## Pd5SiSb in P4/mmm
DFT-r2SCAN results
density: 10.25 g/cm³
energy above competing phases: 3 meV/atom
cohesive energy: 4.50 eV/atom
states at Fermi level: 0.35 per eV per atom